{"formula": "trigonal AgBiCl₆Cs₂", "sg": "P-3m1", "xc": "r2SCAN+rVV10", "static k value": 9.0}
{"formula": "rhombohedral Cl₂FK", "sg": "R3m", "xc": "DFT-HSE06", "static k value": 6.5}
{"formula": "tetragonal B₅CRb", "sg": "P4mm", "xc": "DFT-r2SCAN", "static k value": 6.8}
{"formula": "tetragonal BeNa₂O₄Si", "sg": "I-4", "xc": "DFT-r2SCAN", "static k value": 7.5}